Computed values

formula	symmetry	system	theory	remark	result
KSeCN	P21/c	-	r²SCAN+rVV10 and r²SCAN	-	frequency of the strongest IR mode 2101 1/cm; infrared intensity IIR of the strongest IR-active phonon 358 km/mol; IR intensity summed over all modes 844 km/mol; highest polar LO phonon frequency 2116 1/cm
orthorhombic BaSi2	Pnma	electrons	r²SCAN + SOC	The undoped crystal's own electrons and holes change the coefficient by 10 μV/K or more up to 10¹⁸ per cm³ at 900 K, and the second set's often at heavier doping and lower temperature too. Those values hang on the gap, and on giving electrons and holes the same relaxation time. r2SCAN usually makes a gap too narrow. HSE06 gives these bands a gap of 1.28 eV	Seebeck coefficient at 600 K and a carrier concentration of 1e+18 cm⁻³ -678 μV K⁻¹; Seebeck coefficient at 600 K and a carrier concentration of 1e+19 cm⁻³ -481 μV K⁻¹; Seebeck coefficient at 600 K and a carrier concentration of 1e+20 cm⁻³ -292 μV K⁻¹; Seebeck coefficient at 600 K and a carrier concentration of 1e+21 cm⁻³ -132 μV K⁻¹